Calculations on a tetragonal YSi₂(001)/rhombohedral Zr₃O(101̄1) junction with r2SCAN+rVV10 yield a work of separation of 3.39 J/m², a shortest distance across of 2.64 Å and a contact potential of 1.31 eV.